Calculated properties

[ωB97X-D3(BJ)] activated complex in the gas-phase protolytic reaction between Al(C2H5)3 and HI that yields Al(C2H5)2I and C2H6, singlet-state reaction: breaking Al–C bond length = 2.02 Å, breaking-bond Al-C MBO = 0.87, breaking H–I bond length = 1.71 Å, breaking-bond H-I MBO = 0.72, r_Al–I (forming bond) = 2.90 Å, Mayer bond order of the incipient Al···I bond = 0.36